Computed values

Formula  Space group  Theory  Theoretical direct band gap [eV]
Nb2LiNaO6  R3, rhombohedral  GW (G0W0 from PBEsol)  4.853